- Ca$_{2}$Pt$_{4}$GaSi$_{3}$ (P$\bar{4}$m2): HSE06 density of electronic states g(E) within roughly 0.4 eV on either side of the Fermi level 0.407 states/eV per atom
- Nb$_{4}$Pt (Fmmm), Pt$_{Nb}^{×}$ defect (next to 10 Nb and 4 Pt), supercell of 35 atoms: r²SCAN density of electronic states g(E) within roughly 0.4 eV on either side of the Fermi level 0.930 states/eV per atom
- TiWCr$_{2}$N$_{2}$ (P4mm): r2SCAN+rVV10 density of electronic states g(E) within roughly 0.4 eV on either side of the Fermi level 0.395 states/eV per atom
- Mg$_{2}$Pd$_{3}$Sn (C2/m): rev-vdW-DF2 density of electronic states g(E) within roughly 0.4 eV on either side of the Fermi level 0.369 states/eV per atom